r2SCAN+U, by a search for non-collinear orders predicts that CaCu2MnTc4O12 (#71) has a net moment μ_net with unconstrained spin directions of 2.51 μB per formula unit.

r2SCAN+rVV10 gives the Cs3TlI4 (11-23) surface (#166) a surface formation energy of 0.2 J/m².

r2SCAN+rVV10 predicts that Ag3GaSnO5 (#2) (spin polarisation off) has a formation energy from the elements of -1.2 eV/atom.

r2SCAN gives the Hf2Mn3Si (10-10) surface (#194) a workfunction of 4.2 eV.

r2SCAN predicts that Mo5Si2 (#2) has a V/N of 15 Å^3/atom.

r2SCAN+rVV10 predicts that BiPtS3 (#129) has a formation energy from the elements of -0.1 eV/atom.

r2SCAN+rVV10 gives CTeO5 (#12) a net magnetic moment μ of 0.0 Bohr magnetons per atom.

r2SCAN predicts that ZnZrO3 (#12) has a net magnetic moment μ of 0.0 Bohr magnetons per atom.